Calculated properties

HSE06-D3(BJ)//r2SCAN+rVV10 run on methylated amorphous SiO2 with 2.8 × 10¹⁴ Si-CH3/cm² and 1.4 × 10¹⁴ OH/cm² (SiOCH model), reaction O-H* + AlEt3 → O-AlEt2* + C2H6 (AlEt3 = triethylaluminium), 1.45 nm² cell (remark: not checked against measurements; one patch of a glass that a learned potential made; the slab may have a lower form) finished: reaction energy (from the separated reactants to the adsorbed products) = -2.62 eV, reaction energy (from the separated reactants to the separated products) = -2.14 eV, reaction energy (from the separated reactants to the separated products, with the surface annealed) = -2.38 eV, desorption energy of the gaseous product = 0.48 eV
ωB97M-V/C-PCM//B3LYP-D4 with no outer waters run on substitution step from [Ge(H2PO4)(OH)3(H2O)] + H3PO4 to [Ge(H2PO4)2(OH)2(H2O)] + H2O in water, ligand, in any protonation state: phosphate (remark: not checked against measurements, and ωB97M-V/SMD's mean absolute error on binding constants is 8.1 log units) finished: log10 of the equilibrium constant at 25 °C = 1.0
HSE06-D3(BJ)//r2SCAN+rVV10 run on clean Si(001)-(2×1) with one C atom in the nearest equivalent top-layer site not bonded to the reaction site, reaction Si2H6(g) → Si2H5* + H* (dissociative adsorption) at the two atoms of one dimer (bare Si and bare Si), 2.36 nm² cell (remark: not checked against measurements) finished: adsorption energy before reaction (negative if bound) = -0.79 eV, reaction energy (from the separated reactants to the product) = -2.63 eV
r²SCAN run on amorphous InGaZnO_x (In/Ga/Zn molar ratio 5/1/3), In atom (with a share of the trapped electrons; neighbours O at 2.07, 2.17, 2.21 and 2.23 Å; nearest metal Zn at 3.04 Å; 1.83 Å from the defect) at an O vacancy holding one H (charge -1; as H on metal; the missing O was bonded to 1 Ga and 2 Zn; nearest metals In at 1.6 Å, In at 1.8 Å, Zn at 1.9 Å, Zn at 3.5 Å and In at 3.6 Å) (remark: such values missed their lab check, which had only other elements; a learned potential made the glass; it may ionize in a larger cell; metals trap two of the electrons, and in HSE06 such forms are almost never as stable as charge +1) finished: quadrupole coupling C_Q of ¹¹⁵In = -299 MHz, field-gradient asymmetry η = 0.38
a mean-field microkinetic model on r2SCAN+rVV10//rev-vdW-DF2 (worse than guessing on published processes) run on Al3Sc film growth on Al3Sc(111) (Al/Sc termination) from ScI3–Al(N(CH3)2)3–H2 thermal ALD cycles, doses: 10 Pa for 2 s then 100 Pa for 10 s then 100 Pa for 10 s, with 5 s purges (remark: this model missed its lab check; saturation is unsure, as dense layers rebuild the surface; no growth of Al3Sc, with solid ScN favoured; that may be false, as this functional puts deposition too far uphill; not yet steady) finished: net Al growth per cycle (400 °C) = 0.00 atoms/nm², net Sc growth per cycle (400 °C) = 0.00 atoms/nm²
LAK on r2SCAN geometries run on InGaZnO4 in a low-density amorphous state at 5.53 g/cm³, In atom (bonded to 5 O; to 6 O without the defect; 2.42 Å from the defect) at an O vacancy (charge +2; the missing O was bonded to 3 In and 1 Ga; nearest metals Ga at 2.1 Å, In at 2.4 Å, In at 2.4 Å, In at 2.6 Å and In at 3.1 Å) (remark: such values missed their lab check, which had only other elements; a learned potential made the glass) finished: quadrupole coupling C_Q of ¹¹⁵In = 188 MHz
r²SCAN run on amorphous indium gallium oxide with an atomic In:Ga ratio of 1:2, O atom (neighbours Ga at 1.86 Å (which has 4 O), Ga at 1.88 Å (5 O), In at 2.14 Å (5 O); 2.71 Å from the defect) at an O vacancy (charge +1; the missing O was bonded to 2 In and 1 Ga; nearest metals Ga at 1.7 Å, In at 2.0 Å, In at 2.3 Å, Ga at 3.4 Å and Ga at 3.4 Å) (remark: not checked against measurements; a learned potential made the glass; this form is never the stable one in HSE06) finished: isotropic ¹⁷O hyperfine coupling = -56.2 MHz, principal ¹⁷O hyperfine value (smallest in size) = -48.5 MHz, principal ¹⁷O hyperfine value (middle in size) = -48.7 MHz, principal ¹⁷O hyperfine value (largest in size) = -71.4 MHz
r2SCAN-D4//ωB97X-D3(BJ) (ωB97X-V for some structures) run on the gas-phase oxidative addition Ru(C6H6) + HI → RuH(C6H6)I (remark: the same calculation in ωB97M-V missed its lab check on transition metals' reaction enthalpies) finished: reaction enthalpy at 298 K = -283.7 kJ/mol